DFT results

crystal  symmetry  system  method  remark  result  expt.
LiGaO2  Pmc21  -  HSE06  -  theoretical band gap 5.0 eV  LiGaO2 (Pna21): band gap = 5.2 eV
Ba2SbBr  R-3m  (0001) surface  r2SCAN  may be polar  surface energy 0.5 J/m2  -
Cs2LiAlAs2  Ibam  (010) surface  band alignment in G0W0 (on r2SCAN's bands)  -  ionisation energy by G0W0 2.25 eV; electron affinity by G0W0 -0.34 eV  -
LaAlBr6  P-1, triclinic  -  r2SCAN  -  bulk modulus 4 GPa  -